Computed values

Formula  Symmetry  System  Theory  Remark  Result
monoclinic HfO2  No. 14  silver interstitial, charge 0, spin 1/2, about C1 symmetry, nucleus: O with 3 Hf at 2.03 to 2.15 Å, 2.56 Å from the atom with the most spin  hybrid DFT (HSE06)  this charge is never the stable one; the sign means little, as η is near 1  C_Q(¹⁷O) 0.76 MHz; η_EFG 0.92
alpha-Al2O3  -  complex formed by a magnesium-for-aluminum substitution and a magnesium-for-aluminum substitution, charge -1, spin 1/2, about C1 symmetry, nucleus: O with 4 Al at 1.85 to 1.99 Å, 2.62 Å from the atom with the most spin  r2SCAN on HSE06 geometries  -  C_Q(¹⁷O) 2.08 MHz; net spin within the atom's Voronoi cell 0.026 electrons
baddeleyite (ZrO2)  -  lead-for-zirconium substitution, charge -1, spin 1/2, about C1 symmetry, nucleus: O with 2 Zr at 2.03 to 2.06 Å and 1 Pb at 2.30 Å, 2.3 Å from the atom with the most spin  PBEsol on HSE06 geometries  this charge is never the stable one; the sign means little, as η is near 1  C_Q(¹⁷O) 0.85 MHz